Simulation summary

[LAK on r2SCAN geometries] amorphous InGaZnO4 quenched at 3 K/ps, O atom (bonded to 1 In and 2 Ga at 1.88 to 2.10 Å), defect-free, quenched sample 5 (remark: such values missed their lab check; a learned potential made the glass): NQCC C_Q for ¹⁷O = 5.59 MHz
[HSE06 on r2SCAN geometries] amorphous mixed oxide of indium, gallium and zinc in the atomic proportions 4:1:1, O atom (bonded to 3 In and 1 Zn; 3.65 Å from the defect) at interstitial H (charge +1; as a hydroxyl; nearest metals Zn at 2.2 Å, Zn at 2.3 Å, In at 2.7 Å, In at 2.7 Å and In at 2.8 Å) (remark: such values missed their lab check; a learned potential made the glass; includes a lasting rearrangement of the glass; the sign means little, as η is near 1): NQCC C_Q for ¹⁷O = 1.56 MHz
[LAK on r2SCAN geometries] amorphous In-Ga-Zn oxide (In:Ga:Zn = 3:1:2), O atom (bonded to 3 In and 1 Ga; 3.94 Å from the defect) at an O vacancy (charge +2; the missing O was bonded to 3 In and 1 Zn; nearest metals Zn at 1.9 Å, In at 1.9 Å, In at 2.6 Å, In at 2.9 Å and In at 3.0 Å) (remark: such values missed their lab check; a learned potential made the glass; the sign means little, as η is near 1): NQCC C_Q for ¹⁷O = 2.24 MHz
[HSE06 on r2SCAN geometries] amorphous mixed oxide of indium, gallium and zinc in the atomic proportions 1:3:6, O atom (bonded to 1 In, 2 Ga and 1 Zn; 2.99 Å from the defect) at an O vacancy holding one H (charge -1; as H on metal; the missing O was bonded to 1 Ga and 2 Zn; nearest metals Ga at 1.5 Å, Zn at 1.7 Å, Zn at 1.8 Å, Zn at 2.7 Å and Ga at 3.3 Å) (remark: such values missed their lab check; a learned potential made the glass; metals trap two of the electrons, and in HSE06 such forms are almost never as stable as charge +1): NQCC C_Q for ¹⁷O = 3.82 MHz
[HSE06 on r2SCAN geometries] amorphous mixed oxide of indium, gallium and zinc in the atomic proportions 1:3:2, O atom (bonded to 3 Ga at 1.84 to 1.90 Å), defect-free, quenched sample 5 (remark: such values missed their lab check; a learned potential made the glass): NQCC C_Q for ¹⁷O = 5.72 MHz
[r²SCAN] amorphous gallium zinc oxide with an atomic Ga:Zn ratio of 5:1, O atom (bonded to 2 Ga and 1 Zn at 1.84 to 1.96 Å), defect-free, quenched sample 2 (remark: such values missed their lab check; a learned potential made the glass): NQCC C_Q for ¹⁷O = 5.00 MHz, EFG tensor asymmetry = 0.67